Ni3Rh2Ga8 [Cmmm]
functional: r2SCAN
Fermi-level density of states: 0.43 per eV per atom

AuSn2Sb [R3m]
functional: r2SCAN+rVV10
electric field gradient (EFG) Vzz at antimony nuclei: 12.9 ×10²¹ V/m²
η of the EFG at Sb: 0.00
magnitude of the Sb quadrupole coupling constant: 170 MHz
highest nuclear quadrupole resonance frequency of antimony: 50.9 MHz